DFT results

[DFT-PBEsol] OH-terminated α-cristobalite SiO2(101) with 4.9 single Si-OH groups per nm², band of the C-N stretch of N bonded to C and Mo (mixed with the rock of CH3 bonded to C; skeletal bend at C bonded to three C and N; the lower in wavenumber of 2 such; one mode per cell) at the reacting site after the step O-H* + Mo(NtBu)2(NMe2)2 → O-Mo(NtBu)2(NMe2)* + HNMe2, 1.6 nm² surface cell (remark: not checked against measurements; the product may have lower forms): infrared intensity per cell for polarization perpendicular to the surface = 0.1 km/mol
[DFT-HSE06] a Si vacancy near the interface of Si3N4 on Si(111), 3.7 Å into the Si from interface 1, at a site bonded to 4 Si (remark: one site in one model; a metastable level; the defect moves or rebonds away from this site; this method missed its lab check; includes rebonding): E − E_v of Si for the vertical +2 → +1 transition = 0.18 eV, E_rel (q: +2 → +1, after the vertical transition) = 0.01 eV, E − E_v of Si for the vertical +1 → +2 transition = -0.37 eV, E_rel (q: +1 → +2, after the vertical transition) = 0.54 eV, offset ΔQ of the potential energy minima in the configuration coordinate diagram, +2/+1 = 5.7 amu^½ Å
[harmonic transition-state theory on RPBE//rev-vdW-DF2] conversion of adsorbed Al(CH3)3 and adsorbed NiCl2 into adsorbed Al(CH3)3Cl and adsorbed NiCl on Al-terminated Ni2Al3(10-11) (remark: further bonds break past the saddle): log10 of the forward rate constant in s⁻¹ at 200 °C, per site at unit coverages = 2.3, log10 of the forward rate constant in s⁻¹ at 300 °C, per site at unit coverages = 3.9, log10 of the forward rate constant in s⁻¹ at 400 °C, per site at unit coverages = 5.1, base-10 logarithm of the per-site reverse rate constant in s⁻¹ at 300 °C and unit coverages = 3.3
[PW6B95-D3(BJ)//ωB97X-D3(BJ)] reactant complex of the gas-phase protolysis Pt(acac)2 + H2O2 → Pt(acac)(OOH) + Hacac, singlet; Hacac: acetylacetone (enol), acac: acetylacetonate (remark: not checked against measurements): enthalpy at 298 K with respect to the infinitely separated reactants = -29.7 kJ mol⁻¹
[DD-PBE0 on HSE06 geometries] hexagonal lanthanum oxide (space group P-3m1, no. 164), Fe_La, charge +1, spin 3, about Cs symmetry, nucleus: O with 1 Fe at 1.90 Å and 3 La at 2.49 to 2.67 Å, 1.9 Å from the atom with the most spin, mean of 2 alike (remark: the sign means little, as η is near 1): ¹⁷O quadrupole coupling constant = -1.53 MHz
[DFT-r2SCAN] amorphous Ga2O3, O atom (bonded to 3 Ga; 2.60 Å from the defect) at interstitial H (charge -1; as a hydroxyl; nearest metals Ga at 2.5 Å, Ga at 2.5 Å, Ga at 2.7 Å, Ga at 2.9 Å and Ga at 3.1 Å) (remark: not checked against measurements; a learned potential made the glass; metals trap two of the electrons; without the cell's charged background, about 0.2 eV higher per unit of positive charge; with the core hole its sign may differ): initial-state O 1s core-level binding energy shift relative to the O average in the defect-free film = -0.37 eV, ΔE_B(O 1s, initial state) with respect to the same site in the defect-free cell = -0.32 eV
[DFT-r2SCAN] indium impurity at the (11-22)[1-100] symmetric tilt boundary in hexagonal close-packed ruthenium, most energetically favourable site, 1 impurity atom per 0.95 nm²: nearest Ru neighbor distance of the In solute = 2.69 Å, Bader charge on the In solute atom = 0.58 e, V_Vor(In solute) = 15.4 Å³
[DFT-PBEsol] MnP-type NiSi (111) twin boundary with P in place of Si, boundary loaded with 0.88 solute atoms per nm² (remark: not checked against measurements): E_seg (best site, relative to the matching site in bulk NiSi, negative if bound) = -0.38 eV
[r2SCAN+rVV10] perovskite BaTiO3 with 6 Sr for Ba and 6 Hf for Ti in 8 formula units, one quasi-random cell, stress-free, space group Cc (remark: not checked against measurements): mean bond distance around Ba = 2.855 Å, shortest Ba bond length = 2.661 Å, effective co-ordination number of barium = 10.7, maximum barium offset with respect to its site in the ideal structure = 0.06 Å, mean bond distance around Sr = 2.748 Å, shortest Sr bond length = 2.527 Å
[r2SCAN+rVV10] ZnO:Ca (16.7 cat%), layered hexagonal structure with the layers fixed flat, fully relaxed Zn40Ca8O48 supercell, one special quasi-random structure (remark: not checked against measurements): energy referenced to the wurtzite polymorph = 81.6 meV per formula unit
[DFT-r2SCAN] HfZrO4 (space group Pc), N on O's site next to Ti on Hf's site, polar orthorhombic phase, Hf and Zr in alternate (001) planes, charge +1, on the O site with 2 Hf at 2.04 to 2.14 Å and 1 Zr at 2.17 Å (remark: such values missed their lab check): initial-state O 1s core-level binding energy shift relative to the pristine crystal for an atom 1.4 Å from the defect center = 2.20 eV, initial-state O 1s core-level binding energy shift relative to the pristine crystal for an atom 2.1 Å from the defect center = 0.34 eV, initial-state O 1s core-level binding energy shift relative to the pristine crystal for an atom 2.2 Å from the defect center = 0.01 eV, initial-state O 1s core-level binding energy shift relative to the pristine crystal for an atom 2.5 Å from the defect center = 0.39 eV, initial-state O 1s core-level binding energy shift relative to the pristine crystal for an atom 2.8 Å from the defect center = 0.16 eV, initial-state O 1s core-level binding energy shift relative to the pristine crystal for an atom 3.0 Å from the defect center = 0.28 eV
[rev-vdW-DF2//r2SCAN+rVV10] uncovered Cu2O (111) crystal face, etch step Br2(g) → 2 Br (each on 1 Cu), with the surface's Cu-Cu formed, and Cu-Cu and Cu-Cu parted (Br2 breaking its Br-Br bond), cell area 1.24 nm² (remark: not checked against measurements; the surface is metastable, as it has a lower form): ΔE_rxn from isolated reactants to product = -3.44 eV